DFT results

With r²SCAN, we obtain for RbAlSiO4 (Pna21) a static dielectric constant of 7.2.
With r²SCAN, we obtain for HfAs2O7 (R-3) a static dielectric constant of 9.9.
Calculations on hexagonal lithium calcium borate (LiCaBO3) (No. 176) with r²SCAN yield a static dielectric constant of 7.3.
With r²SCAN, we obtain for chalcopyrite zinc germanium diphosphide (No. 122) a static dielectric constant of 12.2. In experiments on ZnGeP2 (I-42d), the static permittivity is 11.48 (chalcopyrite).
With r²SCAN, we obtain for alpha-quartz-type boron arsenate a static dielectric constant of 6.6.
With r²SCAN, we obtain for cubic ZrRhBi (No. 216) a static dielectric constant of 24.1.
Calculations on monoclinic MgPH (No. 5) with r²SCAN yield a static dielectric constant of 8.9.
Calculations on K2CdSnS4 (Pc) with r²SCAN yield a static dielectric constant of 8.3.
Calculations on hexagonal CaLaInBr6 (No. 174) with r²SCAN yield a static dielectric constant of 21.6.
Calculations on monoclinic potassium azide (KN3) (No. 12) with r²SCAN yield a static dielectric constant of 4.2. In experiments on KN3 (I4/mcm), the static permittivity is 6.9.
With r2SCAN+rVV10, we obtain for orthorhombic NaBBr4 (No. 63) a static dielectric constant of 8.3.
Calculations on monoclinic calcium aluminum silicon nitride (CaAlSiN3) (No. 9) with r²SCAN yield a static dielectric constant of 10.6.
Calculations on α-Na3PO4 (P-421c) with r²SCAN yield a static dielectric constant of 6.9.
With r²SCAN, we obtain for monoclinic NaLiV2O6 (No. 15) a static dielectric constant of 9.3.
Calculations on monoclinic MgBeBr4 (No. 12) with r2SCAN+rVV10 yield a static dielectric constant of 5.5.
With r²SCAN, we obtain for Rb3Lu2(AsO4)3 (C2/c) a static dielectric constant of 8.5.